According to HISS, Ge on Hf's site near the interface of monoclinic HfO2(001) on amorphous SiO2 (0.5 Å into the monoclinic HfO2 from interface 2, at a site bonded to 7 O, Fermi level at the VBM of monoclinic HfO2, against Ge and hcp Hf) (remark: one site in one model; includes a wider rearrangement of the stack; a hybrid's energy for a metal is a doubtful reference; not checked against measurements) has a formation energy (charge +1) of 5.30 eV. At the r2SCAN on r2SCAN+rVV10 geometries level, a C atom (in C12H30N4W; bonded to N and 3 C; one of 2 alike) of reacted W(NtBu)2(NMe2)2 (split into C10H24N3W (on N and Ta) and C2H6N (on Ta)) on distorted, bare (100) slab of cubic TaN (adsorbed at a surface density of 0.65 × 10¹⁴ per cm²) (remark: the thin slab distorts; the surface is metastable, as it has a lower form; other products may be lower; the hole is probably overscreened in this small cell) shows a Bader charge of C (with the core hole, counting its charge) of -0.65 e and an adsorbate's gain of Bader electrons with the core hole (which overstates the charge transfer) of 0.59. At the PBE0-D3(BJ)//ωB97X-D3(BJ) level, the gas-phase dissociative ionization e⁻ + SnH(NMe2)2 → SnH(NMe2) + NMe2⁺ (rearranged) + 2 e⁻ (remark: not checked against measurements) shows a thermochemical threshold energy at 0 K of 6.87 eV. According to r2SCAN, an In atom (bonded to 6 O; 3.75 Å from the defect) at an O vacancy (charge 0; the missing O was bonded to 3 In and 2 Zn; nearest metals In at 1.5 Å, In at 2.3 Å, In at 2.4 Å, Zn at 2.4 Å and Zn at 2.5 Å) in amorphous In-Ga-Zn-O (In:Ga:Zn = 4:1:1) (remark: such values missed their lab check, which had only other elements; a learned potential made the glass) has a quadrupole coupling C_Q of ¹¹⁵In of 138 MHz and a field-gradient asymmetry η of 0.82. At the DD-PBE0 on HSE06 geometries level, a S-for-O substitution in beta-Ga2O3 (C2/m, No. 12) (charge +1, spin 1/2, on the O site with 3 Ga at a mean 1.91 Å, about C1 symmetry, nucleus: O with 4 Ga at 1.89 to 2.12 Å, 2.92 Å from the atom with the most spin) (remark: this charge is never the stable one) shows an isotropic ¹⁷O hyperfine coupling a of -11.9 MHz, an axial ¹⁷O hyperfine coupling b (A∥ = a + 2b) of -4.52 MHz, a quadrupole coupling eQVzz/h of ¹⁷O of -2.09 MHz and a net spin on the atom (in its Voronoi cell) of 0.026 electrons. At the r2SCAN molecular dynamics level, the Se PKA in WSe2 (2H polytype, coordination 3 to W, 150-atom box at 0 K, r2SCAN+rVV10-relaxed lattice, recoil direction about 3° from [0001], 47° away from a neighbour bond, impact parameter 0.2 Å relative to the Se atom 3.3 Å ahead, single 42.8 eV recoil trajectory) shows a potential energy over the perfect crystal's (at 697.29 fs) of 23.49 eV, a potential energy over the perfect crystal's (at 1044.54 fs) of 18.05 eV and a potential energy over the perfect crystal's (at 1557.76 fs) of 16.05 eV. According to HSE06, Tc on Sn's site in rutile SnO2 (P42/mnm) (net spin 1 μB at charge +2 and 2 μB at charge +1) has a mass-weighted displacement ΔQ between the charge states (+2/+1) of 1.40 amu^½ Å and a largest displacement of an atom between the charge states (+2/+1) of 0.08 Å. At the r2SCAN+rVV10 level, a bilayer of GaSe-type GaInS2 (S-Ga-In-S from the bottom) in AbbA CaaC stacking (sites lettered from the bottom, anions in capitals) (remark: not checked against measurements) shows an energy relative to AbbA BccB stacking of 3.12 meV per unit cell, an electrostatic potential step (vacuum above minus below) of -788.0 mV and an electron transfer from the lower layer to the upper of -0.91 ×10¹² cm⁻². According to r2SCAN+rVV10, the reaction O-H* + (O)2AlMe* → (O)3Al* + CH4 (later ligand exchange; following O-H* + AlMe3 → O-AlMe2* + CH4 and then O-H* + O-AlMe2* → (O)2AlMe* + CH4; the grafted Al is bonded to two O and one OH of the surface) on hydroxylated α-Al2O3(0001) with 15.3 bridging OH/nm² (periodic surface cell, 1.37 nm²) has a Bader charge of the reacting O atom at the transition state of -1.58 e, a Bader charge of the reacting H atom at the transition state of 0.46 e, a Bader charge of the reacting Al atom at the transition state of 2.55 e and a Bader charge of the reacting C atom at the transition state of -0.61 e. According to optB86b-vdW on r2SCAN geometries, Ta impurity in orthorhombic RhSi (Pnma, No. 62) (element-rich limits at μi = μi(pure element) or where a vacancy formation energy reaches zero, other compounds neglected) (remark: not checked against measurements) has an equilibrium activation energy of diffusion as an interstitial, from its most stable site (Rh-rich) of 4.26 eV and an equilibrium activation energy of diffusion as an interstitial, from its most stable site (Si-rich) of 4.43 eV. At the binary-encounter-Bethe (BEB) theory on G0W0 levels//ωB97X-D3(BJ) level, gaseous SbCl3(OMe2) (name: trichloro(dimethyl ether)antimony) (remark: not checked against measurements) shows an electron-impact ionization rate coefficient (Maxwellian electrons, kT = 2 eV) of 4.9e-16 m³/s, an electron-impact ionization rate coefficient (Maxwellian electrons, kT = 3 eV) of 4.4e-15 m³/s, an electron-impact ionization rate coefficient (Maxwellian electrons, kT = 5 eV) of 3.1e-14 m³/s and an electron-impact ionization rate coefficient (Maxwellian electrons, kT = 10 eV) of 1.6e-13 m³/s. At the rev-vdW-DF2 level, outward diffusion of O at the Al/Rh-terminated RhAl(110) surface (1.3 O atoms/nm², from its most stable site 2.15 to 4.3 Å deep to that up to 2.15 Å deep) (remark: not checked against measurements) shows an overall barrier (without zero-point energy) of 0.27 eV, a zero-point correction to the barrier of -0.03 eV and a rate prefactor (300 °C) of 1e+13 s⁻¹. According to binary-encounter-Bethe (BEB) theory on G0W0 levels//ωB97X-D3(BJ), gaseous AsCl2(OiPr) (name: dichloro(isopropoxy)arsine) (remark: this method missed its lab check) has a peak total electron-impact ionization cross section of 20.6 Å². At the rev-vdW-DF2 on r2SCAN+rVV10 geometries level, the reaction Ca-O + HF → Ca-F + H-O of one molecule with one Ca-O bond in CaMgSi2O6 glass (at one 2.29 Å bond picked for a low transition state, with the attacked Ca bonded to 7 O, and the leaving O to 1 Si, 1 Mg and 1 Ca at angles of 93° and 143° to the bond) (remark: the same calculation in r2SCAN+rVV10 missed its lab check on reaction energies; a learned potential made the glass; other bonds change too; the search is unsure in glasses with a metal; the molecule falls apart with no barrier; includes a lasting rearrangement of the glass) shows a reaction energy (from the free gas and the empty glass, negative if favourable) of -1.61 eV. According to PBE0-D3(BJ) on r2SCAN+rVV10 geometries, the reaction Zn-O + HCl → Zn-Cl + H-O of one molecule with one Zn-O bond in Zn2SiO4 glass (a single bond of length 3.36 Å selected for low TS energy, target Zn bound to 3 O, departing O bound to 1 Si plus 2 Zn at 64°, 113° and 139° from the bond) (remark: a learned potential made the glass; the molecule falls apart with no barrier; the attacked bond doesn't fully break) has a calculated gap of the cell at Γ (in the product) of 4.79 eV. According to RPBE on rescaled r2SCAN geometries, Br at an interstitial site in cubic Al (Fm-3m, No. 225) (p(Br2) = 1 bar, compound formation neglected) (remark: not checked against measurements; the small cell strains the interstitial, raising its energy) has a log10 of the solubility in Br atoms per host atom (100 °C) of -65.7, a log10 of the solubility in Br atoms per host atom (400 °C) of -38.4 and a log10 of the solubility in Br atoms per host atom (800 °C) of -25.7. According to PW6B95-D3(BJ)//ωB97X-D3(BJ), the gas-phase oxygen transfer TaHCp2 + N2O → TaH(O)Cp2 + N2 (remark: the same calculation in ωB97M-V missed its lab check on activation energies; strong spin-orbit coupling is left out; a far lower saddle may exist) has an activation enthalpy at 298 K (from separated reactants, singlet path) of -19.0 kJ/mol. According to HSE06, interstitial Al in wurtzite AlN (P63mc) (net spin 1 μB at charge 0 and 0 μB at charge -1, in a metastable form at charge 0) (remark: such barriers missed their lab check, and real ones can be far lower) has a classical capture barrier from the configuration-coordinate curves (electron capture at charge 0) of 0.01 eV and a Marcus capture barrier (electron capture at charge 0) of 0.01 eV. At the r2SCAN+rVV10 level, one NH3 molecule in amorphous Si4O5N2 (at one cell's bottleneck, in a ring of 7 Si, 3 N and 4 O atoms, centred 1.95 Å from the nearest atom of the undisturbed glass, closest contact H to O 2.32 Å) (remark: not checked against measurements; a learned potential made the glass) shows a barrier to permeation (highest point of the easiest path through the glass, relative to the free gas) of 0.57 eV, a barrier to diffusion (highest point of the easiest path through the glass, relative to the lowest site) of 2.58 eV and a zero-point correction to the barrier to permeation of 0.11 eV. At the transition-state theory with Eckart tunneling on r2SCAN-D4//ωB97X-D3(BJ) level, the vapor-phase ligand metathesis of Pt(CH3)Cl(CO)2 with Al(CH3)3 giving Pt(CH3)2(CO)2 and Al(CH3)2Cl (remark: not checked against measurements; overstated, as the saddle lies below the reactants) shows a log10 of the rate constant in cm³ molecule⁻¹ s⁻¹ (100 °C, high-pressure limit) of -13.4, a log10 of the rate constant in cm³ molecule⁻¹ s⁻¹ (200 °C, high-pressure limit) of -13.9, a log10 of the rate constant in cm³ molecule⁻¹ s⁻¹ (300 °C, high-pressure limit) of -14.1 and a log10 of the rate constant in cm³ molecule⁻¹ s⁻¹ (400 °C, high-pressure limit) of -14.3. At the r2SCAN level, the In-N pair (In_Sn–N_O) in alpha-SnO (P4/nmm, No. 129) (charge 0, Cs symmetry, local vibrational mode: the highest of 2) (remark: its lab check passed, but had no case like this) shows a harmonic wavenumber of 581 cm-1 and a harmonic wavenumber (¹⁵N in place of ¹⁴N at the defect's N) of 566 cm-1. According to r2SCAN on HSE06 geometries, the Y-H pair (Y_Hf–H_i) in monoclinic HfO2 (P2_1/c, No. 14) (charge +1, spin 1/2, about C1 symmetry, nucleus: Hf with 7 O at 2.06 to 2.19 Å, 2.17 Å from the atom with the most spin) (remark: the isotropic part lacks core polarization) has an isotropic ¹⁷⁷Hf hyperfine coupling a of -16.1 MHz and an axial ¹⁷⁷Hf hyperfine coupling b (A∥ = a + 2b) of -0.50 MHz. At the CCSD(T)//ωB97X-D3(BJ) level, the gas-phase dissociative electron attachment e⁻ + W(CO)4 → W(CO)3⁻ + CO (remark: not checked against measurements) shows a thermochemical threshold energy at 0 K of -0.11 eV. At the LAK on r2SCAN geometries level, a Zn atom (with a share of the trapped electrons; neighbours O at 1.91, 1.96 and 2.37 Å; nearest metal Zn at 2.43 Å; 1.7 Å from the defect) at an O vacancy (charge 0; the missing O was bonded to 4 Zn; nearest metals Zn at 1.6 Å, Zn at 1.7 Å, Zn at 1.8 Å, Zn at 2.5 Å and In at 3.0 Å) in amorphous In-Zn mixed oxide with a molar In-to-Zn ratio of 1:5 (remark: such values missed their lab check; a learned potential made the glass; it may ionize in a larger cell) shows a quadrupole coupling C_Q of ⁶⁷Zn of 33.8 MHz and a field-gradient asymmetry η of 0.33. At the LDA on r2SCAN+rVV10 geometries level, the 180° domain wall on (100) in polar orthorhombic (Pca21) Hf0.5Zr0.5O2 (with the tetragonal pattern kept and the polar layers shifted by half a cell, cations ordered in planes that alternate along c) (remark: not checked against measurements; the functionals may have ended in unlike forms of the wall) shows a wall energy of 471.7 mJ/m². According to LAK on r2SCAN geometries, a Zn atom (bonded to 4 O at 2.00 to 2.03 Å) in amorphous Ga-Zn mixed oxide with a molar Ga-to-Zn ratio of 5:1 (sample 8, generated by quenching, no defect introduced) (remark: such values missed their lab check; a learned potential made the glass) has a quadrupole coupling C_Q of ⁶⁷Zn of 23.1 MHz. According to rev-vdW-DF2//r2SCAN+rVV10, the etch step (*Ge)GeH3 + *Ge-H → *Ge + *Ge + GeH4(g) (GeH4 leaving, with a neighbour's H; once the site has reacted with 2 H2) on (2×1)-reconstructed Si0.5Ge0.5(100) surface with each dimer atom terminated by one hydrogen atom (supercell cross-section 1.22 nm²) (remark: not checked against measurements; may include the relief of strain in an etched pit; one random arrangement of the alloy) has a reaction energy (to the adsorbed products, before desorption) of 0.82 eV. At the G0W0@ωB97X-D3(BJ)//ωB97X-D3(BJ) level, gaseous ZrCl2(OEt) (name: dichloro(ethoxo)zirconium) (remark: not checked against measurements) shows a binding energy of occupied level 1 (counted from the highest, with levels of like energy grouped) of 7.4 eV, a binding energy of occupied level 2 (counted from the highest, with levels of like energy grouped) of 11.3 eV, a binding energy of occupied level 3 (counted from the highest, with levels of like energy grouped) of 11.6 eV, a binding energy of occupied level 4 (counted from the highest, with levels of like energy grouped) of 11.8 eV, a binding energy of occupied level 5 (counted from the highest, with levels of like energy grouped) of 11.9 eV and a binding energy of occupied level 6 (counted from the highest, with levels of like energy grouped) of 12.6 eV. At the harmonic transition-state theory on RPBE//rev-vdW-DF2 level, the reaction MoCpN* → Mo(Cp)* + N* on Mo(110) (remark: an adsorbate's ring lies on the surface, and has nearly left its metal) shows a log10 of the backward rate constant in s⁻¹ (300 °C, per site at unit coverages) of 8.2. At the r2SCAN+rVV10 with HSE06 band edges level, a Pt-for-Cd substitution in wurtzite CdS (P6_3mc, No. 186) shows a highest stable charge of 1 e and a lowest stable charge of -1 e. According to rev-vdW-DF2, the band of the skeletal bend at OH bonded to Ga and In (mixed with the skeletal bend at C bonded to three C and N; In-O stretch of OH bonded to Ga and In; one mode per cell) at the reacting site before the step O-SiH2(NHtBu)* + H2O → O-SiH2(OH)* + tBuNH2 (earlier: SiH2(NHtBu)2 binds at O-H and loses NHtBu as tBuNH2) on amorphous InGaZnO4 with 6.9 OH/nm² (supercell cross-section 1.2 nm²) (remark: such values missed their lab check in r2SCAN+rVV10; one small patch, and a learned potential made the glass; less sure, as it couples to atoms that were held) has a harmonic wavenumber of 354 cm-1. According to r2SCAN with HSE06 band edges, C on In's site in InAl3As4 (P-43m) (an ordered alloy, with the pure elements as reservoirs) (remark: not checked against measurements) has a formation energy with Fermi level in mid gap of 5.00 eV and a most stable charge with Fermi level in mid gap of 1 e.